Simulation summary

* Sc5PdAl4 (P4/mmm): DFT (r2SCAN) average Bader charge of Sc 1.36 e, average Bader charge of Pd -1.76 e, average Bader charge of Al -1.26 e
* HfCo6Ge6 (P6/mmm): DFT (r2SCAN) ρλ along the worst axis 32.2 ×10⁻¹⁶ Ω m²
* calcium indium sulfide (CaIn2S4) (Imma, no. 74): DFT (r2SCAN) average Bader volume per Ca atom 12.7 Å^3, average Bader volume per In atom 17.7 Å^3, average Bader volume per S atom 30.4 Å^3
* LuCu2O4 (C2/c, no. 15): DFT (r2SCAN) bulk modulus B_0 183 GPa
* CeCr3(BO3)4 (R32): r2SCAN+U in-plane (ab) electron effective mass 3.5 m_e, electron effective mass along the c axis 4.7 m_e
* Sr2Ir3AgSn4 (P-4m2, no. 115): DFT (r2SCAN) V/N 23.0 A^3/atom
* ScNiAl3 (P2_1/m, no. 11): DFT (r2SCAN) PDOS(E_F) of scandium 3d orbitals per eV per atom of Sc 0.78, PDOS(E_F) of nickel 3d orbitals per eV per atom of Ni 0.32, PDOS(E_F) of aluminum 3p orbitals per eV per atom of Al 0.24
* Sc2NiAuC (P4/mmm, no. 123): DFT (r2SCAN) real relative permittivity (n² − k²) at 633 nm 2.2, imaginary dielectric function ε_2(633 nm) 14
* Y3PtAg2In3 (P-62m): DFT (r2SCAN) bulk modulus B_0 87 GPa
* Tl4CeS4 (C2/m, no. 12): r2SCAN+rVV10 E_form -1.01 eV atom⁻¹
* C17H12I2N2O2 (C2, no. 5): r2SCAN+rVV10 E_form -0.05 eV atom⁻¹
* NiIr2O6 (P4_2/mnm, no. 136): r2SCAN+U μ_Ni 1.60 μB
* RaCuSF (P4/nmm, no. 129): hybrid DFT (HSE06) calculated energy gap 2.65 eV
* NbW2 (Fmmm, no. 69): DFT (r2SCAN) imaginary part of the dielectric constant due to interband transitions at 0.5 eV 47, imaginary part of the dielectric constant due to interband transitions at 0.75 eV 51, imaginary part of the dielectric constant due to interband transitions at 1 eV 35, imaginary part of the dielectric constant due to interband transitions at 1.25 eV 32, imaginary part of the dielectric constant due to interband transitions at 1.5 eV 30, imaginary part of the dielectric constant due to interband transitions at 2 eV 23
* BaO3 (Aea2): DFT (r2SCAN) bulk-to-shear modulus ratio 2.97, speed of sound (longitudinal) 4.11 km/s, v_t 1.98 km/s, Debye velocity 2.23 km/s, Debye temperature 259 K, minimum lattice thermal conductivity κ_min 0.69 W m-1 K-1
* Na2FeInO4 (P2/m): r2SCAN+U electron DOS effective mass 7.1 m_e, N_c at room temperature 4.8e+20 cm⁻³, energy of the next same-spin conduction band above the lowest conduction band 0.40 eV, effective hole mass 1.9 m_e, m_dh* 6.3 m_e, 300 K effective density of valence-band states N_V 4e+20 cm⁻³
* Mn2NiGe2 (Pmc2_1, no. 26): DFT (r2SCAN) Ge 4p electron count per atom (filled states) 3.1, barycentre of the filled part of the Ge 4p band referenced to the Fermi energy -3.64 eV
* bcc chromium: r2SCAN + spin-orbit coupling chromium orbital moment m_orb for S ∥ a -0.013 μB
* YAgZn10 (Pmmm, no. 47): DFT (r2SCAN) real relative permittivity (n² − k²) at 633 nm -2.0, imaginary dielectric function ε_2(633 nm) 28
* TiFeRhGe (F-43m): r2SCAN + spin-orbit coupling magnetocrystalline anisotropy K -0.41 MJ/m³, magneto-crystalline anisotropy energy E_MCA -0.14 meV per magnetic atom
* Mn2CoZnN (P4/mmm, no. 123): DFT (r2SCAN) average Bader charge of Mn 0.80 e, average Bader charge of Co 0.26 e, average Bader charge of Zn -0.30 e, average Bader charge of N -1.56 e
* Ba2Pd4GaAs3 (P-4m2, no. 115): DFT (r2SCAN) electronic density of states at the Fermi level N(E_F) 0.61 per eV per atom
* Ag3Sn (I4/mmm, no. 139): DFT (r2SCAN) reflectance (λ = 450 nm) 67 %, reflectance (λ = 550 nm) 63 %, reflectance (λ = 633 nm) 65 %, reflectance (λ = 650 nm) 66 %
* Co2AlGe2 (P-3m1, no. 164): DFT (r2SCAN) Co 3d electron count per atom (filled states) 8.1, barycentre of the filled part of the Co 3d band referenced to the Fermi energy -1.78 eV, Al 3p electron count per atom (filled states) 2.1, barycentre of the filled part of the Al 3p band referenced to the Fermi energy -4.70 eV, Ge 4s electron count per atom (filled states) 1.3, barycentre of the filled part of the Ge 4s band referenced to the Fermi energy -9.46 eV